DFT results

Calculations on C4 V1 W3 (space group P63/mmc) with DFT-PBEsol yield a ΔEf of -0.23 eV/atom.